Calculated properties

| Formula | Theory | Remark | Γ_hop per path for step descent at 25 °C [s⁻¹] | Γ_hop per path for step descent at 100 °C [s⁻¹] | Γ_hop per path for step descent at 250 °C [s⁻¹] | Γ_hop per path for step descent at 400 °C [s⁻¹] |
|---|---|---|---|---|---|---|
| single Cu adatom at an A-type step on Cu(111) with Sn in every other edge site | transition-state theory on PBEsol with r2SCAN+rVV10's prefactor | the same calculation in r2SCAN+rVV10 missed its lab check on barriers; the adatom is metastable, as it's lower once it enters or rearranges the surface; the added element's arrangement is assumed | 76 | 10000 | 2.7e+06 | 5.8e+07 |